Calculated properties

formula	system	theory	remark	result
OH/H-terminated AlN(10-10) (one OH per surface Al, one H per surface N)	etch step *Al + *OH + HF(g) + H2O(g) → *Al-F + H2O(g) + H2O(g) (HF turning OH into H2O, with H2O as the proton's relay), cell area 0.93 nm²	r2SCAN+rVV10	the surface is metastable, as it has a lower form	highest occupied level of the slab (before the step, relative to vacuum) -6.95 eV; lowest unoccupied level of the slab (before the step, relative to vacuum) -1.85 eV; change in the cell's outward dipole (at the transition state, from the surface before the step) 0.27 e Å
MgO	nearest-neighbor Li_Mg–v_Mg pair, charge -1, spin 1, about C2v symmetry, nucleus: O with 5 Mg at 2.02 to 2.07 Å, 3.06 Å from the atom with the most spin, mean of 2 alike	DD-PBE0 on HSE06 geometries	-	isotropic ¹⁷O hyperfine coupling a -4.02 MHz; axial ¹⁷O hyperfine coupling b (A∥ = a + 2b) -3.45 MHz; quadrupole coupling eQVzz/h of ¹⁷O 0.87 MHz; net spin on the atom (in its Voronoi cell) 0.043 electrons
gaseous Si(GeH3)(NMe2)3⁺	doublet, cation of: tris(dimethylamino)(germyl)silane	ωB97X-D3(BJ)	-	zero-point energy 7.490 eV
stibnite S3Sb2	Cl_S defect, 4c Wyckoff site, 3 Sb neighbors at an average of 2.75 Å, chemical potentials referenced to the elemental phases (Δμ_i = 0)	HSE06	not checked against measurements	formation energy with Fermi level in mid gap -0.74 eV; most stable charge with Fermi level in mid gap 1 e; formation energy with Fermi level at valence band top (charge +1) -1.66 eV; formation energy with Fermi level at valence band top (charge -1) 1.26 eV
hydroxylated anatase TiO2(001), with 4.7 terminal OH per nm²	recoil ejection of Ti(OH) from the surface, outward-normal kick to Ti(OH) (4× Ti-O surface bonds, Ti at −2.25 Å relative to the highest atom), 1.28 nm² cell area, 0 K, one trajectory, 16.73 eV recoil, fragment comprising the kicked atoms and ligands that remained bound to them, less any that dissociated	r2SCAN molecular dynamics	-	rise of the departing fragment (at 89.22 fs) 3.52 Å; rise of the departing fragment (at 107.56 fs) 4.01 Å; rise of the departing fragment (at 124.94 fs) 4.51 Å
an extra Ir atom in amorphous sp²-bonded BN	mean over cells' lowest sites	DD-PBE0 on r2SCAN geometries	not checked against measurements; the glass is a bond-switching model; the guest binds to a flaw of the glass in some cells	transition level above valence band (+1/0) 1.66 eV; transition level above valence band (0/-1) 2.39 eV
aqueous reaction H2O2 + H4O4Si2 (SMILES O[Si]1(O)O[SiH2]O1) → Si(OH)2(OOH)(OSiH2OH)	undissociated species, c = 1 mol/L, pure H2O as implicit solvent only	r2SCAN-D4/SMD//B3LYP-D4	checked against only a few measurements	Gibbs energy of reaction at 25 °C -62.5 kJ/mol
polar orthorhombic (Pca21) HfO2 with Be on 3.12% of the cation sites and compensating vacancies on 1.56% of the O sites	(001) film at -2% biaxial strain, one quasi-random Hf31BeO63 cell, uniform polarization reversal through the tetragonal structure	r2SCAN	the same calculation in r2SCAN+rVV10 missed its lab check; the tetragonal structure is distorted; real films switch at far lower fields	intrinsic coercive field from the path's steepest slope (forward) 15.3 MV/cm; intrinsic coercive field from the path's steepest slope (backward) 13.8 MV/cm
near-interfacial V_Si center in a Si3N4-on-Si(001) stack	3.8 Å on the Si side of interface 1, site bonded to 4 Si atoms	TASK	one site in one model; the defect moves or rebonds away from this site; includes a wider rearrangement of the stack; the carrier is trapped on other atoms nearby; not converged with the cell's size; the same calculation in HSE06 missed its lab check	effective correlation energy U (charge +1) 0.21 eV
aniline on the bare InAs(110) surface	molecularly adsorbed at 0.64 per nm²	HSE06-D3//r2SCAN+rVV10	the same calculation in r2SCAN+rVV10 missed its lab check	adsorption energy (negative if bound) -1.36 eV
clean AlSb(110)	reaction H2O(g) → OH* + H* (dissociative adsorption; OH goes to the Al atom and H to the Sb atom) at two bonded surface atoms (bare Al and bare Sb), 1.61 nm² cell	HSE06-D3(BJ)//r2SCAN+rVV10	r2SCAN+rVV10 missed its lab check on barriers	activation barrier (from the adsorbed state) 1.24 eV; transition-state energy (relative to the separated reactants) 0.05 eV; reverse barrier 0.88 eV
gaseous Se(iPr)Cl	name: chloro(isopropyl)selenium	binary-encounter-Bethe (BEB) theory on G0W0 levels//ωB97X-D3(BJ)	not checked against measurements	total electron-impact ionization cross section at 70 eV 16.7 Å²; total electron-impact ionization cross section at 100 eV 15.9 Å²; total electron-impact ionization cross section at 200 eV 12.2 Å²; total electron-impact ionization cross section at 500 eV 6.95 Å²; total electron-impact ionization cross section at 1000 eV 4.16 Å²
bare monoclinic-phase HfO2 (001) substrate	C atom (bonded to 2 H, C and Al, and to Hf of the surface) of intact adsorbed AlEt3, surface concentration Γ = 0.95 nm⁻²	r2SCAN ΔSCF on r2SCAN+rVV10 geometries	its lab check passed, but had no case like this; the surface is metastable, as it has a lower form; at best metastable, as a reacted form is lower	core-level C 1s binding energy (from the vacuum level of the adsorbate-free surface, calibrated to one measured line) 289.34 eV
reaction SiH3N(CH3)2* → N(CH3)2* + SiH3* on Si-terminated MnP-type RhSi(011) (axes b < a < c) precovered with 3.8 PF3 per nm²	supercell area of 1.58 nm²	harmonic transition-state theory on rev-vdW-DF2	this method missed its lab check on clean surfaces' barriers; the layer rearranges into a higher form than its reference, and a lower one may exist; an adsorbed state may be short-lived; it may split as it lands; the barrier may be far too high, as the path may not begin at the reactant's lowest pose; only an estimate, as no saddle converged; may be too fast, as any rise to the separated fragments isn't counted	log10 of the forward rate constant in s⁻¹ (200 °C) 9.0; log10 of the forward rate constant in s⁻¹ (300 °C) 9.7; log10 of the forward rate constant in s⁻¹ (400 °C) 10.2
As_Mo point defect in suspended monolayer 2H-MoS2	-	HSE06	such values missed their lab check	transition level above valence band (+1/0) 0.26 eV; transition level below conduction band (+1/0) 1.96 eV; transition level relative to the vacuum level (+1/0) -6.12 eV; transition level above valence band (0/-1) 1.10 eV; transition level below conduction band (0/-1) 1.12 eV; transition level relative to the vacuum level (0/-1) -5.27 eV
rutile-phase GeO2 (space group P42/mnm) with 1.04% of the O atoms replaced by Cl (7.5×10²⁰ cm⁻³)	non-SOC calculation, ordered array of neutral impurities, host at its undoped r2SCAN lattice constants	LAK on r2SCAN geometries	not checked against measurements	number of free electrons per dopant 1
amorphous Ga-Zn-O with Ga:Zn = 5:1	O atom (of a hydroxyl; neighbours Ga at 2.03 Å (which has 5 O), Zn at 2.09 Å (5 O), Ga at 2.10 Å (4 O); H at 1.009 Å; 1.01 Å from the defect) at interstitial H (charge -1; as a hydroxyl; nearest metals Ga at 2.3 Å, Ga at 2.4 Å, Ga at 2.4 Å, Zn at 2.7 Å and Ga at 3.1 Å)	r2SCAN	such values missed their lab check; a learned potential made the glass; metals trap two of the electrons; includes a lasting rearrangement of the glass	quadrupole coupling C_Q of ¹⁷O 5.31 MHz; field-gradient asymmetry η 0.54
ZrI4* → ZrI3* + I* over the clean Al-terminated D023-ZrAl3(110) surface	-	optB88-vdW//rev-vdW-DF2	the same calculation in rev-vdW-DF2 missed its lab check	activation barrier from the adsorbed reactant 0.56 eV; energy of the transition state relative to the gas-phase reactant -2.16 eV
a-HfF4	ligand transfer F* + HBr → Br* + HF, which hands Br to a top Hf atom (originally bonded to 6 F), 1.39 nm² supercell	r2SCAN+rVV10	this method missed its lab check on barriers; one site of one small amorphous model	activation barrier (from the adsorbed state) 0.35 eV; transition-state energy (relative to the separated reactants) -0.18 eV; reverse barrier (from the adsorbed products) 0.25 eV; overall barrier (largest rise from any state to a later one, desorption included) 0.70 eV
amorphous In-Zn-O with In:Zn = 1:3	O atom (bonded to 2 In and 2 Zn; to 3 In and 1 Zn without the defect; 2.17 Å from the defect) at an O vacancy with one H 3.4 Å away (charge -1; as H on metal; the missing O was bonded to 3 In and 1 Zn; the metals nearest to the vacant site are In at 1.7 Å, Zn at 2.0 Å, Zn at 2.2 Å, Zn at 2.7 Å and Zn at 3.0 Å)	LAK on r2SCAN geometries	such values missed their lab check; a learned potential made the glass; it may ionize in a larger cell; metals trap two of the electrons, and in HSE06 such forms are almost never as stable as charge +1	quadrupole coupling C_Q of ¹⁷O 3.77 MHz
bare Ru(10-10) following hydrogen adsorption, 26.2 × 10¹⁴ cm⁻² H added	reaction H(g) → H(surface), 0.92 nm² supercell	rev-vdW-DF2//r2SCAN+rVV10	r2SCAN+rVV10 missed its lab check; r2SCAN+rVV10's magnetism here may be an artefact	mean reaction energy (from zero up to this coverage) -2.73 eV
beta-N4Si3	nearest-neighbor C_Si–v_N pair, N site, CN = 3 (Si), d_avg = 1.73 Å, M = 0 μB (q = +3), 1 μB (q = +2)	DD-r2SCAN	one charge is never the lowest (negative U); the carrier changes its orbital on the way; such barriers missed their lab check, and real ones can be far lower	Marcus capture barrier (electron capture at charge +3) 1.31 eV; classical capture barrier from the configuration-coordinate curves (hole capture at charge +2) 0.01 eV; Marcus capture barrier (hole capture at charge +2) 0.01 eV
GaAlAs2 in the P-4m2 structure with 6.25% substitution of Ga by Si (6.8×10²⁰ cm⁻³)	non-SOC calculation, ordered alloy host at its undoped r2SCAN lattice constants, periodic neutral impurity array	HSE06 on r2SCAN geometries	not checked against measurements	energy of the conduction valley at Γ relative to the band edge (undoped host) 0.051 eV; change on doping in the energy of the conduction valley at Γ relative to the band edge 0.019 eV; energy of the conduction valley at 0.94 of the way from Γ to M relative to the band edge (undoped host) 0.254 eV; change on doping in the energy of the conduction valley at 0.94 of the way from Γ to M relative to the band edge 0.054 eV
Li interstitial in a-TaB2	inserted into the largest voids, then relaxed, average over sites	r2SCAN	this method missed its lab check; a learned potential made the glass; other atoms move most in some hops; the glass settled further at some sites; single hops understate the barrier to diffusion	barrier of the easiest single hop 2.36 eV; solution energy at the easiest hop's saddle (against bulk Li) 2.21 eV